Compound & Space group & Functional & Average volume per atom [A^3/atom] \\
\hline
TiMoP₂ & P6̄m2, no. 187 & PBEsol & 14.4 \\